{"formula": "CNH₂* → CNH* + H* on the Al-terminated Al₃Ta(110) surface", "xc": "harmonic transition-state theory on optB88-vdW//rev-vdW-DF2", "remark": "the same calculation in rev-vdW-DF2 missed its lab check on barriers", "log10 of the forward rate constant in s⁻¹ (200 °C)": 2.3, "log10 of the forward rate constant in s⁻¹ (300 °C)": 4.3, "log10 of the forward rate constant in s⁻¹ (400 °C)": 5.7}
{"formula": "otherwise hydrogen-covered silicon (110) face", "case": "loss peak (mostly the Si-H stretch of SiH bonded to three Si; the lower in wavenumber of 2 such) in the infrared difference spectrum (after less before, reacting groups only, field normal to the surface, 20 cm-1 line width) of the step SiH2CH3* → SiH* + CH4(g) (at two bonded surface atoms (Si-SiH2CH3 and Si-H)), 1.3 nm² surface cell", "xc": "r2SCAN+rVV10", "remark": "the product may have lower forms", "harmonic wavenumber [cm-1]": 2143}
{"formula": "clean Cu(111) surface", "case": "tetrakis(ethylmethylamido)hafnium adsorbed on a full inhibitor layer of ethanol (bound by EtOH → C2H5O* + ½ H2; 4.7 per nm²), less one molecule per cell,, surface cell area 1.48 nm²", "xc": "rev-vdW-DF2//r2SCAN+rVV10", "remark": "not checked against measurements", "molecular adsorption energy (negative if bound) [eV]": -0.82}
{"formula": "clean Ru(0001) surface", "case": "reaction MoCl5 → MoCl4* + Cl* at a full inhibitor layer of butanal (bound by butanal → C4H7O* + ½ H2; 3.8 per nm²), less one molecule per cell,, surface cell area 1.57 nm²", "xc": "optB88-vdW//r2SCAN+rVV10", "remark": "not checked against measurements; from a constrained structure, not a true saddle; the inhibitors move aside, over an unknown barrier", "transition-state energy (relative to the separated reactants) [eV]": -3.54, "activation barrier (from the adsorbed state) [eV]": 0.18, "shift of the transition-state energy by the inhibitor (inhibited less uninhibited surface, each at its best site) [eV]": 1.41}
{"formula": "monoclinic hafnia", "case": "In_Hf–V_O complex, O site with Hf coordination number 3 and average bond distance 2.08 Å, supercell moment 1 μB for charge +2, 0 μB for charge +1", "xc": "DD-r2SCAN", "mass-weighted displacement ΔQ between the charge states (+2/+1) [amu^½ Å]": 3.33, "largest displacement of an atom between the charge states (+2/+1) [Å]": 0.24}
{"formula": "GaN constrained to the flat-layered hexagonal structure and containing 6.25% Zn on a cation basis plus compensating V_N on 2.08% of the N sublattice", "case": "fully relaxed, single Ga₄₅Zn₃N₄₇ SQS", "xc": "HSE06 on r2SCAN+rVV10 geometries", "remark": "not checked against measurements", "energy relative to the wurtzite phase [meV per formula unit]": 446.0}
{"formula": "aqueous Si-O scission with HF₂⁻ as the etching species (SiF₃-OSi(OH)₂F cluster for SiO₂)", "case": "3 additional explicit water molecules, 1 M etchant, associative mechanism", "xc": "r2SCAN-D4/SMD//B3LYP-D4", "remark": "this method missed its lab check", "Gibbs energy of the fourth transition state relative to the separated reactants (Si-O breaks, 25 °C) [kJ/mol]": -40.8, "Gibbs energy of the product complex relative to the separated reactants (25 °C) [kJ/mol]": -60.7}
{"formula": "amorphous form of InGaZnO₄", "case": "Ga atom (bonded to 4 O at 1.84 to 1.90 Å), defect-free quenched configuration #4", "xc": "HSE06 on r2SCAN geometries", "remark": "such values missed their lab check; a learned potential made the glass", "quadrupole coupling C_Q of ⁷¹Ga [MHz]": -20.1}
{"formula": "water-solvated dianion C₆H₄O₂²⁻", "case": "singlet; ligand, in any protonation state: catecholate", "xc": "B3LYP-D4/C-PCM with 12 explicit outer waters", "mean number of hydrogen bonds donated to the outer waters": 0.0, "mean number of hydrogen bonds accepted from the outer waters": 6}
{"formula": "β-Ga2O3 (C2/m) with Zr on 8.33% of the Ga sites (3.2×10²¹ cm⁻³)", "case": "periodic array of neutral dopants, site beside 6 O, at the undoped r2SCAN lattice, no spin-orbit coupling", "xc": "TASK on r2SCAN geometries", "remark": "not checked against measurements; dopant states pin the Fermi level, so the carrier count is an estimate", "mean energy of the second-lowest Zr d level in the conduction band (above the valence band edge) [eV]": 6.29, "bottom of the second-lowest Zr d level in the conduction band (above the valence band edge) [eV]": 5.95, "top of the second-lowest Zr d level in the conduction band (above the valence band edge) [eV]": 6.62, "filling of the second-lowest Zr d level in the conduction band [%]": 0.0, "share on Zr of the second-lowest Zr d level in the conduction band [%]": 71}
{"formula": "2L α-In₂Se₃ (AbBcA/BaCcB, tetrahedral sides outward)", "case": "stacking written from the bottom layer up, anion sites capitalized, field-effect doping with two symmetric gates, 300 K electronic temperature, no relaxation upon doping", "xc": "DFT (LDA)", "remark": "not checked against measurements", "share of the carriers on layer 1 from the bottom with 3×10¹³ holes per cm²": 0.53, "share of the carriers on layer 2 from the bottom with 3×10¹³ holes per cm²": 0.47, "share of the carriers on layer 1 from the bottom with 1×10¹³ holes per cm²": 0.53, "share of the carriers on layer 2 from the bottom with 1×10¹³ holes per cm²": 0.47, "share of the carriers on layer 1 from the bottom with 0.3×10¹³ holes per cm²": 0.54, "share of the carriers on layer 2 from the bottom with 0.3×10¹³ holes per cm²": 0.46}
{"formula": "t-Hf₀.₅Zr₀.₅O₂ (001) slab in vacuum (P42/nmc, 7 cation layers)", "case": "indexed with a = 3.6 Å, b = 3.6 Å, c = 5.2 Å, alternating Hf/Zr layers, no adsorbates", "xc": "LDA on r2SCAN+rVV10 geometries", "remark": "not checked against measurements", "surface energy (mean of both faces) [J/m²]": 1.70, "energy relative to the bulk monoclinic (P21/c) phase [meV per cation]": 473.0, "energy of the crystal that it was cut from relative to the bulk monoclinic (P21/c) phase [meV per cation]": 84.5, "magnitude of the difference between its faces' vacuum levels [eV]": 0.01}